* MoRu2Co (Pmm2, orthorhombic): DFT (PBEsol) (remark: without LO-TO splitting) highest zone-center phonon frequency 238 cm⁻¹